Simulation summary

1. diamond cubic Si [Fd-3m], Pt on Si's site next to Se on Si's site, charge 0, spin 1, about C3v symmetry, nucleus: Pt with 3 Si at 2.31 to 2.32 Å and 1 Se at 2.50 Å, part of the defect and with the most spin: DD-PBE0 on HSE06 geometries (remark: transition-metal guests' couplings missed their lab check; the ground state is unsure; sensitive to the k-mesh; much of the isotropic part may be the PAW potential's error; rough, as it's sensitive to the k-mesh; the orbital term is left out, and may be large) isotropic ¹⁹⁵Pt hyperfine coupling a -237 MHz